Calculated properties

fcc iridium (111) junction containing 27.8 oxygen atoms per square nanometre at the interface, listed from the bottom up, close-packed rows parallel, the two leads twinned by DFT (r2SCAN) (remark: an idealized interface) → mean Bader charge of the interlayer's O atoms -0.86 e, shortest O-Ir distance 1.86 Å
CsCl-type RuSi(110) / O (6.7 atoms/nm²) / CsCl-type RuSi(110) stack, listed in order from bottom to top, close-packed rows aligned in plane by DFT (r2SCAN) (remark: an idealized interface; a lower structure may exist) → mean Bader charge of the interlayer's O atoms -1.57 e, shortest O-Si distance 1.64 Å, shortest O-Ru distance 2.16 Å
the C11b MoSi2(110) / 15.5 O atoms per nm² / C11b MoSi2(110) junction, listed from the bottom up, close-packed rows parallel by DFT (r2SCAN) (remark: an idealized interface; a lower structure may exist) → mean Bader charge of the interlayer's O atoms -1.63 e, shortest O-Si distance 1.61 Å, shortest O-Mo distance 1.98 Å
bcc Mo(110) / about 7 Å of melt-quenched MoO2 / bcc W(110) junction, the lowest in energy of 3 small samples, listed from the bottom up, strained by up to 0.3%, close-packed rows parallel by DFT (r2SCAN) (remark: a learned potential made the glass; the film has reacted with the leads) → mean Bader charge of the interlayer's O atoms -1.13 e, mean Bader charge of the interlayer's Mo atoms 1.57 e
hcp Ru(0001) / 15.9 O atoms per nm² / fcc Rh(111) junction, from bottom to top, strain no more than 0.3%, close-packed rows aligned by DFT (r2SCAN) (remark: an idealized interface) → mean Bader charge of the interlayer's O atoms -0.89 e, shortest O-Ru distance 2.04 Å, shortest O-Rh distance 2.05 Å
the CsCl-type RuAl(110) / 3.2 O atoms per nm² / CsCl-type RuAl(110) junction, listed from the bottom up, close-packed rows parallel by DFT (r2SCAN) (remark: an idealized interface) → mean Bader charge of the interlayer's O atoms -1.45 e, shortest O-Al distance 1.81 Å, shortest O-Ru distance 2.13 Å
metal-to-metal interface of bcc W(110) with an interfacial O dose of 3.5 × 10¹⁴ at/cm², listed in order from bottom to top, close-packed rows aligned in plane by DFT (r2SCAN) (remark: an idealized interface) → mean Bader charge of the interlayer's O atoms -1.23 e, shortest O-W distance 2.05 Å